Computed values

When Zr₂Ni₁₂P₇ [No. 174] is calculated with r2SCAN, the NN Ni–P separation is 2.14 Å and the NN Zr–P separation is 2.77 Å.
When InPo [No. 160] is calculated with r2SCAN+rVV10, the theoretical single-layer band gap is 1.41 eV and the theoretical monolayer bandgap with SOC is 0.75 eV.
We ran r2SCAN+U on the (103) surface of MgNi2O3 [Immm] (ending in MgNi2O3 over MgNi2O3) and found that its depth of empty surface states below the conduction band minimum is 0.56 eV and its direction-averaged surface stress (tensile positive) is 3.6 N/m.
When the dilute limit of Cu doping in V₅SiC₂ [No. 140] is calculated with r2SCAN (remark: it replaces Si; with a chemical potential of -1.33 eV for the replaced atom), the impurity solution energy relative to its pure element is 0.86 eV.
When Geᵢ in Al₄GeO₈ [No. 12] (defect formation energy minimized over growth conditions) is calculated with r2SCAN with HSE06 band edges (remark: further charges may be stable), the formation energy in the +4 charge state with the Fermi level at the valence band maximum is -6.01 eV, the formation energy in the +3 charge state with the Fermi level at the valence band maximum is -3.96 eV, the formation energy in the +2 charge state with the Fermi level at the valence band maximum is -2.95 eV, the formation energy in the +1 charge state with the Fermi level at the valence band maximum is 1.32 eV and the formation energy in the 0 charge state with the Fermi level at the valence band maximum is 4.94 eV.
We ran r2SCAN on a randomly mixed alloy of (In₀.₇₅Al₀.₂₅)₂O₃ [No. 167] and found that its atomic volume is 12 Å3/atom.
We ran r2SCAN on the (100) surface of Nb4FeSi [P4/mcc] (ending in half a plane of Si over Nb) and found that its surface relaxation Δz of the outer Si atoms (relative to the slab center, outward positive) is -0.13 Å.
When the cubic perovskite cesium cadmium fluoride (100) surface [No. 221] (terminated by CdF₂ over CsF, from the bulk band edges) is calculated with r2SCAN, the ionization energy is 7.1 eV.